formula  space group  system  functional  remark  result
4H-SiC(0001), with one H on each top Si atom, after adsorbing 2.0 O per nm²  -  removal of one surface atom as SiO(g), periodic surface cell, 0.98 nm² in area  HSE06//r²SCAN+rVV10  not checked against measurements; a rebuilt layer, which a real surface needn't reach; an upper bound; on the hexagonally stacked one of this polytype's two terraces  minimum removal energy over the sites sampled, any ligands coming from the surface 6.91 eV
Ca atom inserted into amorphous Si4O5N2  -  q = 0, ensemble mean over amorphous models, lowest-energy site in each  r2SCAN  this method missed its lab check; a learned potential made the glass  nearest-neighbor distance of Ca 2.28 Å
cubic diamond (carbon)  -  substitutional Sb, overall spin moment 0 μB when the defect charge is +1, 1 μB when it is 0  r2SCAN  one charge would lose its carrier to a band; the carrier changes its orbital on the way; depends on the cell's size; such barriers missed their lab check, and real ones can be far lower  classical electron-capture energy barrier from the crossing of the configuration-coordinate curves, initial charge +1 0.01 eV
single N-for-O substitution in a low-density model of amorphous InGaZnO4 at 5.24 g/cm³  -  first shell of the O site before the defect is introduced: Ga at 1.87 Å, In at 2.11 and 2.15 Å  r2SCAN  a learned potential made the glass; not checked against measurements, and a related check on crystals missed; one site in one model  V_O filling energy per ½N2 (charge 0 vacant, -1 occupied, εF at the CBM, negative if energy is released) 0.11 eV; V_O filling energy per ½N2 (charge +2 vacant, -1 occupied, εF at the CBM, negative if energy is released) -0.05 eV
reactant complex of the gas-phase ligand exchange IrCp(CO)2 + AlH3 → IrH(CO)2 + AlH2Cp  -  2S+1 = 1  ωB97X-D3(BJ)  -  S − ΣS(free reactants) at 298 K, 1 bar -156.4 J/(mol K); length of the additional Ir-Al bond between the two reactants 2.66 Å; Ir-Al MBO (additional reactant–reactant bond) 0.46; overall charge on the first reactant's atoms by Hirshfeld (stockholder) partitioning 0.42 e
ZnF2(110)  -  reaction Zn* + 2 F* + HCOOH(g) → Zn vacancy + ZnF(HCOO)(g) + HF(g) at a top Zn atom (originally bonded to 5 F), 1.65 nm² cell  r²SCAN+rVV10  this method missed its lab check on which materials etch  ΔE_overall per atom removed 3.85 eV
surface step CHCHCHCHCCHC* + O* → CHCCHCHCCHC* + OH* on the (10-11) face of ruthenium  -  -  rev-vdW-DF2  not checked against measurements  ΔrE for separately adsorbed species 0.18 eV
amorphous HfO2 with 6.7 OH/nm²  -  reaction [C4H4N]* + HfCl4 → Cl* + [C4H4N]HfCl3 at a full inhibitor layer of pyrrole (bound by pyrrole + OH* → C4H4N* + H2O; 3.3 per nm²), 1.19 nm² of surface per supercell  optB88-vdW//r²SCAN+rVV10  not checked against measurements; from a constrained structure, not a true saddle; one patch of a glass that a learned potential made; the products lie above the transition state  ΔETS (vs. separated reactants) -0.48 eV
the reaction Al(C2H5)F2* → AlF2* + C2H5* on Al-terminated RuAl(100)  -  -  RPBE//rev-vdW-DF2  this method puts whole depositions too far uphill  ΔrE for separately adsorbed species 0.77 eV
Zn-substituted m-phase ZrO2 (P21/c) with a Zn cation fraction of 3.12% and a compensating O-vacancy fraction of 1.56%  -  unstressed, disorder represented by a single Zr31ZnO63 quasirandom cell  r²SCAN+rVV10  -  mean Born effective charge on Zn atoms 2.48 e; mean Born effective charge on Zr atoms 5.28 e; mean Born effective charge on O atoms -2.64 e
reaction MoBr4(g) + 2 H2O(g) → Mo(s) + O2(g) + 4 HBr(g)  -  -  RPBE//rev-vdW-DF2  this method missed its lab check, putting depositions too far uphill  reaction energy from total electronic energies 5.76 eV; Gibbs free energy change at 200 °C for gaseous reactants and products each at 1 bar 4.24 eV; Gibbs free energy change at 300 °C for gaseous reactants and products each at 1 bar 4.01 eV; Gibbs free energy change at 400 °C for gaseous reactants and products each at 1 bar 3.78 eV
aqueous half-reaction [Ti(OH)(H2O)5]³⁺ + e⁻ ⇌ [Ti(OH)(H2O)5]²⁺  -  -  LC-ωPBE-D3(BJ)/SMD//B3LYP-D4 with no outer waters and a literature proton hydration energy  the same calculation in ωB97M-V/SMD missed its lab check; the method's mean absolute error on like measurements is 0.44 V  standard half-cell reduction potential versus SHE 1.37 V
Al(CH3CH(CH2)CH3)2F* → Al(CH3CH(CH2)CH3)F* + CH3CH(CH2)CH3* on the Al-terminated γ-TiAl(110) surface  -  -  rev-vdW-DF2  -  Al–C distance in the transition state, breaking bond 2.63 Å; magnitude of the imaginary vibrational wavenumber at the saddle point, slab kept rigid 91 cm⁻¹; q_ads(TS), net Bader charge -1.23 e; ΔE_ZPE‡ for the forward reaction -0.01 eV
cubic iridium  Fm-3m  isolated [100] nanowire with a diameter of 0.84 nm, made, 15-atom repeat unit  RPBE on rescaled r²SCAN geometries  not checked against measurements; the relaxation wasn't fully converged  energy per atom relative to the bulk crystal at 0 K 1.290 eV atom⁻¹; excess energy per unit nominal surface area at 0 K 2.99 J m⁻²
H_i in a-In-Ga-Zn-O (In:Ga:Zn = 2:1:2)  -  -  r2SCAN  a learned potential made the glass; not checked against measurements; the RPA puts such levels lower in energy  inter-sample SD of the (+1/-1) defect transition level from each charge state's minimum-energy site (non-hydride configurations excluded at q = -1) 0.05 eV
amorphous Al2O3 with 7.2 OH per nm²  -  reaction O-H* + SiMe3(NEt2) → O-SiMe3* + HNEt2 (SiMe3(NEt2) = (diethylamino)trimethylsilane), 1.11 nm² cell  r²SCAN+rVV10  one patch of a glass that a learned potential made; the slab has a lower form  Bader charge of the reacting O atom at the transition state -1.66 e; Bader charge of the reacting H atom at the transition state 0.49 e; Bader charge of the reacting Si atom at the transition state 2.96 e; Bader charge of the reacting N atom at the transition state -1.31 e